- InTeCl (indium telluride chloride) (P2₁/c), (100) slab, TeCl termination above In: r²SCAN+rVV10 surface energy per unit area 0.18 J m-2
- InNbO₄ (indium orthoniobate) (P2/c), point defect Mg_In: r²SCAN with HSE06 band edges zero-phonon energy for electron capture at a centre of charge 0 3.88 eV, relaxation energy for electron capture in charge state 0 1.26 eV, avg. phonon energy (e⁻ capture at q = 0) 56 meV, lower bound on the HR factor for electron capture at charge 0 22.7, classical nonradiative multiphonon (NMP) barrier for electron capture in charge state 0 1.35 eV, photoluminescence peak energy for radiative recombination of a conduction-band electron with the defect in charge state 0 2.62 eV
- quartz (silicon dioxide) (P3₂21), point defect Mg_Si: HSE06 hybrid DFT (remark: the host may rearrange around Mg_Si(+1); a lower state of Mg_Si(+1) may be missing; shallow levels aren't counted) maximum stable charge 1 e
- AgZnAsO4 (I-4), Mo on As's site: r²SCAN with HSE06 band edges (remark: further charges may be stable) (+/0) donor level above the valence band 2.72 eV, (+/0) donor level below the conduction band 0.08 eV